Simulation summary

When the band of the antisymmetric N-H stretch of weakly hydrogen-bonded NH2 bonded to Si (one mode per cell) at the reacting site before the step N-H* + SiCl4 → N-SiCl3* + HCl on (0001) surface of β-Si3N4 bearing 6.0 NH2 and 6.0 NH per square nanometer (cell area 1.5 nm²) is calculated with r2SCAN+rVV10 (remark: such values missed their lab check in r2SCAN+rVV10; rough for a hydrogen-bonded group), the anharmonic frequency (Morse estimate) is 3442 cm-1.